{"compound": "Ba3Mn2PtO9", "space_group": "R-3m", "system": "(10-11) surface, ending in Ba over O, from the bulk band edges", "method": "HSE06", "EA [eV]": 2.57}